Calculated properties

formula; symmetry; system; theory; remark; result
alpha-quartz SiO2; P3221; Pd on Si's site, in its lowest form at each charge; HSEsol; "the supercell may bias an open shell's anisotropy; not checked against measurements"; "strain derivative of the defect formation energy, dE_f/dε, for biaxial tension in the (001) plane, q = +1, E_F at the VBM 70 meV/%; dE_f/dε for uniaxial stress ∥ [100] (ε > 0 in tension, q = +1, E_F = E_VBM, min. over orientations) 0 meV/%; formation energy change per unit tensile strain under [100] uniaxial stress, highest value over orientations, q = +1, E_F at the valence band maximum 49 meV/%"
non-crystalline InGaZnO4 with 6.9 surface OH per nm²; -; reaction O-H* + Si(OEt)4 → O-Si(OEt)3* + EtOH (first ligand exchange), in-plane supercell area 1.16 nm²; HSE06-D3(BJ)//r2SCAN+rVV10; "not checked against measurements; one patch of a glass that a learned potential made"; "reaction energy from separated reactants to separated products -1.23 eV; overall reaction energy at the best site found, separated reactants to separated products -1.28 eV; reaction energy from separated reactants to adsorbed products, before desorption -1.93 eV; desorption energy of the volatile product 0.70 eV"